Computed values

Compound	Case	Functional	Remark	Result
amorphous In-Ga-Zn-O (In:Ga:Zn = 5:1:3)	In atom (bonded to 5 O; 3.73 Å from the defect) at an O vacancy holding one H (charge -1; as H on metal; the missing O was bonded to 2 In and 2 Zn; nearest metals In at 1.7 Å, In at 2.0 Å, Zn at 2.3 Å, Zn at 2.9 Å and Ga at 3.6 Å)	r2SCAN	not checked against measurements; a learned potential made the glass; it may ionize in a larger cell; metals trap two of the electrons, and in HSE06 such forms are almost never as stable as charge +1; without the cell's charged background, about 0.2 eV higher per unit of positive charge; with the core hole its sign may differ	initial-state In 1s core-level binding energy shift relative to the In average in the defect-free film 0.10 eV; In 1s binding energy shift in the initial-state approximation, relative to the same atom without the defect 0.04 eV
(OH + H)/GaN(10-10) at full coverage (one OH atop each surface Ga, one H atop each surface N)	band of the Ga-O stretch of OH bonded to Ga (mixed with the antisymmetric Ga-N stretch of NH bonded to three Ga; 6 modes per cell), 1.0 nm² cell	rev-vdW-DF2	not checked against measurements	infrared intensity per cell for polarization perpendicular to the surface 110 km/mol
amorphous gallium zinc oxide with an atomic Ga:Zn ratio of 1:1	O atom (neighbours Ga at 1.85 Å (which has 4 O), Ga at 1.89 Å (4 O), Ga at 1.98 Å (3 O); 3.07 Å from the defect) at an O vacancy (charge 0; the missing O was bonded to 1 Ga and 3 Zn; nearest metals Zn at 1.6 Å, Ga at 1.6 Å, Zn at 1.8 Å, Ga at 3.0 Å and Zn at 3.0 Å)	HSE06 on r²SCAN geometries	such values missed their lab check; a learned potential made the glass	¹⁷O quadrupolar coupling constant C_Q 5.78 MHz; electric-field-gradient (EFG) asymmetry η 0.48
dangling bond on an As atom back-bonded to one As, one Ga and one In, near the interface between Al2O3 and In0.5Ga0.5As(001) terminated by As	1.3 Å into the In0.5Ga0.5As from interface 1, the upper As-terminated (001) face of In0.5Ga0.5As against Al2O3, total charge 0, reaction: As• + NH3 → As-NH2 + H	HISS	one path at one site in one model; the dangling bond's spin starts on another atom; the molecule starts bonded to another atom; the released atom ends up bonded, not free; an end point may not be fully relaxed; may include a change elsewhere in the stack; more than one step, with one saddle converged; not checked against measurements	activation barrier in the forward direction 3.22 eV